DFT results

an isolated pair of neutral Sn and Hg atoms, lowest electronic state found, spin-unrestricted | scalar-relativistic Hartree-Fock (remark: unlike r2SCAN's) | Nα − Nβ at R = 0.4 Å: 0.00 | Nα − Nβ at R = 0.6 Å: 4
InGaZnO4 (amorphous), Ga atom (bonded to 4 O; 3.91 Å from the defect) (the higher in coupling of 2 such) at an O vacancy (charge 0; the missing O was bonded to 2 Ga and 1 Zn; nearest metals Ga at 1.6 Å, Ga at 1.6 Å, Zn at 2.0 Å, Zn at 3.8 Å and In at 3.8 Å) | r2SCAN meta-GGA (remark: such values missed their lab check; a learned potential made the glass) | C_Q(⁷¹Ga): 11.5 MHz | EFG asymmetry parameter η: 0.32
freestanding (-101)-oriented monoclinic HfO2 (P21/c) thin film with a thickness of 8 cation layers, with 5 H2O taken up on each face per 35 Å² cell | r²SCAN on r²SCAN+rVV10 geometries (remark: not checked against measurements) | energy with respect to the bulk monoclinic (P21/c) phase and isolated H2O at 0 K: -229.7 meV per cation
1T-HfSe2 monolayer, free-standing, with adjacent upper-face and lower-face Se vacancies at minimum separation and one V atom, at its deepest site | r²SCAN+rVV10 (remark: the spin state depends on the k-mesh) | μ_V (Hirshfeld): 3.23 Bohr magnetons | total spin magnetic moment: 3 Bohr magnetons
low-k organosilicate glass (SiCOH) with a 1:3 CH3:Si ratio (Si30C10O55H30 supercell), one Ne atom, at one cell's bottleneck, in a ring of 11 Si and 11 O atoms, centred 1.74 Å from the nearest atom of the undisturbed glass, closest contact Ne to H 2.16 Å | transition-state theory on r²SCAN+rVV10 (remark: not checked against measurements; the glass is a bond-switching model; uncertain by an order of magnitude or more; a real film may be far more permeable) | log10 of that cell's dilute-gas permeability in mol/(m s Pa) at 25 °C: -18.5 | log10 of that cell's dilute-gas permeability in mol/(m s Pa) at 200 °C: -16.7 | log10 of that cell's dilute-gas permeability in mol/(m s Pa) at 400 °C: -15.7
product complex for the gas-phase silylation reaction WOF4 + SiH4 → WO(SiH3)F3 + HF, singlet | PW6B95-D3(BJ)//ωB97X-D3(BJ) (remark: not checked against measurements) | H − H(separated reactants) at 298 K: 97.8 kJ mol⁻¹
RuCl2(CO)3 + Si2H6 → RuHCl(CO)3 + SiH3SiH2Cl (gas-phase ligand exchange) | r²SCAN-D4//ωB97X-D3(BJ) (remark: not checked against measurements) | enthalpy of the singlet transition state relative to the separated reactants at 298 K: -36.8 kJ mol⁻¹
CH2C(CH)CH2 surface species on a RuAl(100) slab with aluminum termination | rev-vdW-DF2 (remark: this method missed its lab check) | E_form using CH4 gas and H2 gas as references: 3.50 eV
the reaction MoOI4* → MoI4* + O* on Mo/Si-terminated tetragonal MoSi2(110) | harmonic transition-state theory on r²SCAN+rVV10//rev-vdW-DF2 (remark: the same calculation in rev-vdW-DF2 missed its lab check on barriers) | 200 °C forward rate constant, log10(k/s⁻¹): 6.0 | 300 °C forward rate constant, log10(k/s⁻¹): 7.1 | 400 °C forward rate constant, log10(k/s⁻¹): 7.9 | common logarithm of the rate constant of the back reaction in s⁻¹ per site, at 300 °C and unit coverages: -0.3 | log10 of the reaction probability per incident gas molecule at 300 °C: 0.0
reaction Mg(OAc)2(g) → Mg(OAc)(g) + OAc(g) | B2GP-PLYP-D3(BJ)//ωB97X-D3(BJ) (remark: not checked against measurements) | D_0: 5.53 eV
reaction Ni(Cp)* + O* → Ni(cyclo[CCHCHCHCH])* + OH* on Ni(111) | optB88-vdW//rev-vdW-DF2 (remark: the same calculation in rev-vdW-DF2 missed its lab check) | activation energy relative to the separately adsorbed reactants: 1.53 eV
complexation reaction [Ga(H2O)6]³⁺ + C4H2O4²⁻ = [Ga(C4H2O4)(H2O)4]⁺ + 2 H2O in water, ligand, in any protonation state: maleate | PBE0-D3(BJ)/SMD//B3LYP-D4 with no outer waters (remark: the same calculation in ωB97M-V/SMD missed its lab check; the method's mean absolute error on like measurements is 8.8 log units) | log stability constant (log₁₀ K) at 25 °C: 21.7
a-GaZnO (Ga:Zn = 1:5), O atom (bonded to 1 Ga and 2 Zn; 3.40 Å from the defect) at interstitial H (charge +1; as a hydroxyl; nearest metals Zn at 2.4 Å, Zn at 2.6 Å, Zn at 2.6 Å, Zn at 2.6 Å and Zn at 2.7 Å) | LAK on r²SCAN geometries (remark: such values missed their lab check; a learned potential made the glass) | C_Q(¹⁷O): -4.44 MHz
WOCl on the (110) surface of tungsten | detailed balance with unit sticking on r²SCAN+rVV10//rev-vdW-DF2 (remark: the same calculation in rev-vdW-DF2 missed its lab check on binding energies) | log10 k_des(200 °C) in s⁻¹: -52.2 | log10 k_des(300 °C) in s⁻¹: -39.9 | log10 k_des(400 °C) in s⁻¹: -31.2
a-TiO2 slab with 4.1 surface OH per nm², full inhibitor layer of acetylacetone (enol) (bound by Hacac + OH* → C5H7O2* + H2O), 1.46 nm² cell, 2.0 molecules per nm² | r²SCAN+rVV10 (remark: one patch of a glass that a learned potential made; sensitive to the site) | diameter of the largest gap after removing the most weakly bound molecule: 6.5 angstrom | A_vdW/A_surface, with A_vdW the area covered by the molecules' van der Waals spheres: 0.64 | diameter of the largest gap in the layer: 4.3 angstrom | mean height of the topmost atoms of the molecules above the surface: 3.3 angstrom
Fe–Hg pair (neutral atoms, isolated), lowest electronic state found | scalar-relativistic r²SCAN | energy gap between the two lowest electronic configurations found at 1.1 Å: 0.30 eV | energy gap between the two lowest electronic configurations found at 1.2 Å: 0.46 eV | energy gap between the two lowest electronic configurations found at 1.3 Å: 0.25 eV | energy gap between the two lowest electronic configurations found at 1.4 Å: 0.01 eV | energy gap between the two lowest electronic configurations found at 1.5 Å: 0.01 eV | energy gap between the two lowest electronic configurations found at 1.6 Å: 0.04 eV